Computed values

formula, space group, functional, remark, result
monoclinic Mg2Si2As3P, #5, r²SCAN, -, "1D RMS atomic displacement (Mg, 0 K) 6.0 pm; 1D RMS atomic displacement (Mg, 300 K) 11.2 pm; 1D RMS atomic displacement (Si, 0 K) 4.9 pm; 1D RMS atomic displacement (Si, 300 K) 8.7 pm; 1D RMS atomic displacement (P, 0 K) 5.1 pm; 1D RMS atomic displacement (P, 300 K) 9.1 pm"
monoclinic TmAcW2N6, #15, r²SCAN, -, "1D RMS atomic displacement (N, 0 K) 5.6 pm; 1D RMS atomic displacement (N, 300 K) 8.3 pm; 1D RMS atomic displacement (Tm, 0 K) 3.0 pm; 1D RMS atomic displacement (Tm, 300 K) 6.8 pm; 1D RMS atomic displacement (W, 0 K) 2.7 pm; 1D RMS atomic displacement (W, 300 K) 5.9 pm"
skutterudite IrSb3, -, r²SCAN, -, "1D RMS atomic displacement (Sb, 0 K) 3.3 pm; 1D RMS atomic displacement (Sb, 300 K) 6.8 pm; 1D RMS atomic displacement (Ir, 0 K) 2.7 pm; 1D RMS atomic displacement (Ir, 300 K) 5.7 pm"
orthorhombic CaO2, #33, r²SCAN, "The zero-point shift is larger than 1.5 eV, far beyond any that we have tested, so it's doubtful", "1D RMS atomic displacement (O, 0 K) 6.0 pm; 1D RMS atomic displacement (O, 300 K) 8.9 pm; 1D RMS atomic displacement (Ca, 0 K) 4.6 pm; 1D RMS atomic displacement (Ca, 300 K) 7.7 pm"
cubic SrF2, -, r²SCAN, -, "1D RMS atomic displacement (F, 0 K) 6.3 pm; 1D RMS atomic displacement (F, 300 K) 10.0 pm; 1D RMS atomic displacement (Sr, 0 K) 3.9 pm; 1D RMS atomic displacement (Sr, 300 K) 8.2 pm"
Sr3Al2As4, C2/c, r²SCAN, -, "1D RMS atomic displacement (Al, 0 K) 5.2 pm; 1D RMS atomic displacement (Al, 300 K) 9.1 pm; 1D RMS atomic displacement (As, 0 K) 4.3 pm; 1D RMS atomic displacement (As, 300 K) 9.2 pm; 1D RMS atomic displacement (Sr, 0 K) 4.6 pm; 1D RMS atomic displacement (Sr, 300 K) 10.7 pm"
monoclinic Al2Te2IBr, #8, r²SCAN, -, "1D RMS atomic displacement (I, 0 K) 5.1 pm; 1D RMS atomic displacement (I, 300 K) 17.7 pm"
tetragonal CuInGa4Se8, #111, r²SCAN, -, "1D RMS atomic displacement (In, 0 K) 4.1 pm; 1D RMS atomic displacement (In, 300 K) 10.6 pm"
cubic ordered In0.75Ga0.25P, #215, r²SCAN, -, "1D RMS atomic displacement (P, 0 K) 4.8 pm; 1D RMS atomic displacement (P, 300 K) 8.8 pm; 1D RMS atomic displacement (Ga, 0 K) 4.4 pm; 1D RMS atomic displacement (Ga, 300 K) 9.3 pm; 1D RMS atomic displacement (In, 0 K) 4.0 pm; 1D RMS atomic displacement (In, 300 K) 9.5 pm"
orthorhombic Mg2OS, #59, r²SCAN, -, "1D RMS atomic displacement (O, 0 K) 5.2 pm; 1D RMS atomic displacement (O, 300 K) 7.1 pm; 1D RMS atomic displacement (Mg, 0 K) 5.5 pm; 1D RMS atomic displacement (Mg, 300 K) 8.7 pm; 1D RMS atomic displacement (S, 0 K) 5.0 pm; 1D RMS atomic displacement (S, 300 K) 7.9 pm"
Na2PdC2, P-3m1, r²SCAN, -, "1D RMS atomic displacement (C, 0 K) 6.6 pm; 1D RMS atomic displacement (C, 300 K) 12.6 pm; 1D RMS atomic displacement (Na, 0 K) 7.5 pm; 1D RMS atomic displacement (Na, 300 K) 16.2 pm; 1D RMS atomic displacement (Pd, 0 K) 4.5 pm; 1D RMS atomic displacement (Pd, 300 K) 13.1 pm"
cubic ordered CdTe0.75Se0.25, #215, r²SCAN, -, "1D RMS atomic displacement (Se, 0 K) 4.6 pm; 1D RMS atomic displacement (Se, 300 K) 12.3 pm; 1D RMS atomic displacement (Cd, 0 K) 4.7 pm; 1D RMS atomic displacement (Cd, 300 K) 14.4 pm; 1D RMS atomic displacement (Te, 0 K) 4.2 pm; 1D RMS atomic displacement (Te, 300 K) 12.5 pm"
trigonal Ag2GaAlO4, #164, r²SCAN, -, "1D RMS atomic displacement (O, 0 K) 5.0 pm; 1D RMS atomic displacement (O, 300 K) 7.2 pm; 1D RMS atomic displacement (Al, 0 K) 4.3 pm; 1D RMS atomic displacement (Al, 300 K) 6.6 pm; 1D RMS atomic displacement (Ga, 0 K) 3.5 pm; 1D RMS atomic displacement (Ga, 300 K) 6.6 pm"
3R-MoSe2, -, r²SCAN, -, "1D RMS atomic displacement (Se, 0 K) 3.7 pm; 1D RMS atomic displacement (Se, 300 K) 7.6 pm; 1D RMS atomic displacement (Mo, 0 K) 3.2 pm; 1D RMS atomic displacement (Mo, 300 K) 6.8 pm"
monoclinic Na3LaNd2Te6, #12, r²SCAN, -, "1D RMS atomic displacement (Nd, 0 K) 3.9 pm; 1D RMS atomic displacement (Nd, 300 K) 11.0 pm"
Ba2PdHfO6, Fm-3m, r²SCAN, -, "1D RMS atomic displacement (O, 0 K) 5.7 pm; 1D RMS atomic displacement (O, 300 K) 8.0 pm; 1D RMS atomic displacement (Pd, 0 K) 2.7 pm; 1D RMS atomic displacement (Pd, 300 K) 4.5 pm; 1D RMS atomic displacement (Ba, 0 K) 3.4 pm; 1D RMS atomic displacement (Ba, 300 K) 7.1 pm"